Ni3Sn-type Mg3Cd (0001), 5.1-Å-thick slab by PBEsol (remark: doubtful) → total DOS at the Fermi energy 0.468 states/eV per atom